{"compound": "FeF3", "space_group": "R32", "experiment": "FeF3 (R-3c): saturation magnetisation 0.004 T (300 K); FeF3 (pyrochlore, Fd-3m): ordered moment 3.32 μB (for Fe, neutron diffraction)", "method": "r2SCAN+U", "largest atomic moment [μB]": 4.08, "magnetisation [T]": 0.00, "lead of parallel spins over the best other order [meV per magnetic atom]": -123}
{"compound": "La2Mn2Si2O", "space_group": "P42/nmc, no. 137", "method": "DFT (r2SCAN)", "largest atomic moment [μB]": 3.51, "magnetisation [T]": 0.00, "size of the spin polarisation at Fermi level [%]": 0.0, "lead of parallel spins over the best other order [meV per magnetic atom]": -176.4}
{"compound": "Mn6NiGaSn", "space_group": "P3m1", "method": "DFT (r2SCAN)", "largest atomic moment [μB]": 3.82, "magnetisation [T]": 0.00, "size of the spin polarisation at Fermi level [%]": 0.0, "lead of parallel spins over the best other order [meV per magnetic atom]": -157.2}